## TaMoN (space group P4/nmm)
r²SCAN results
E<sub>f</sub>: -0.89 eV per atom

## tetragonal WP (tungsten monophosphide) (space group P4<sub>2</sub>mc), (001)-oriented surface
r²SCAN results
surface energy γ: 2.11 J/m²

## hexagonal Mn<sub>3</sub>Co<sub>3</sub>Ge<sub>2</sub>Te<sub>4</sub> (space group P-6m2)
r²SCAN results
remark: the magnetic order is undecided
largest local moment: 3.76 μB
magnetization: 0.67 T
absolute spin polarisation at the Fermi level: 9 %
energetic preference for ferromagnetism over the lowest-lying alternative ordering: 3 meV per magnetic atom

## tetragonal TiMn<sub>2</sub>O<sub>6</sub> (space group P4<sub>2</sub>/mnm)
r²SCAN+U results
E<sub>f</sub>: -2.31 eV per atom

## tetragonal CaGe<sub>2</sub> (calcium digermanide) (space group I4<sub>1</sub>/amd)
GGA-PBEsol results
ρ: 4.48 g cm⁻³
decomposition energy ΔE<sub>d</sub> (compound minus competing phases): 84 meV atom⁻¹
density of states at the Fermi energy: 0.34 per eV per atom

## cubic MoHfKCsN<sub>4</sub> (space group P2<sub>1</sub>3), (110)-oriented surface
r²SCAN results
VBM depth below vacuum: 3.19 eV

## rhombohedral Al<sub>2</sub>GaZn (space group R3m), (10-14)-oriented surface
r²SCAN+rVV10 results
surface energy γ: 0.87 J/m²

## half-Heusler RuZrTe
r²SCAN+rVV10 results
bulk elastic modulus: 156 GPa

## hexagonal Sc<sub>5</sub>Ge<sub>3</sub> (space group P6<sub>3</sub>/mcm), (10-12)-oriented surface
r²SCAN results
surface energy γ: 1.36 J/m²

## Ta4N5 (space group I4/m)
r²SCAN results
elastic shear modulus: 183 GPa
Young's modulus (Y): 460 GPa

## tetragonal BeZnSi<sub>2</sub>N<sub>4</sub> (space group I-4)
r²SCAN results
E<sub>f</sub>: -1.13 eV per atom

## hexagonal CoCuO<sub>2</sub> (space group P6<sub>3</sub>/mmc), temperature: 300
Boltzmann equation in PET-MAD, on a structure that the potential relaxed and DFT didn't results
proportion of lattice thermal conductivity due to interband phonon tunnelling at 300 K (Boltzmann transport, machine-learned interatomic potential): 0.00 %
proportion of heat-carrying phonon scattering due to 4-phonon interactions at 300 K (Peierls-Boltzmann equation, machine-learning force field): 7.0 %
phonon MFP at 50% of cumulative κ<sub>L</sub> at 300 K from the Boltzmann transport equation with an MLIP: 138.5 nm
phonon thermal conductivity along a at 300 K from the BTE with MLIP force constants: 102.72 W m⁻¹ K⁻¹
κ<sub>lat</sub> along the b axis at 300 K from the phonon Boltzmann equation with a machine-learned potential: 102.72 W m⁻¹ K⁻¹
κ<sub>L</sub> along c at 300 K (MLIP-BTE): 89.99 W m⁻¹ K⁻¹